{"compound": "InGaZnO₄ in the amorphous state", "system": "Ga atom (bonded to 5 O; to 4 O without the defect; 2.32 Å from the defect) at interstitial H (charge +1; as a hydroxyl; nearest metals Ga at 2.3 Å, Zn at 2.6 Å, In at 2.8 Å, In at 2.9 Å and In at 3.0 Å)", "method": "HSE06 on r2SCAN geometries", "remark": "such values missed their lab check; a learned potential made the glass; includes a lasting rearrangement of the glass", "quadrupole coupling C_Q of ⁷¹Ga [MHz]": -17.8}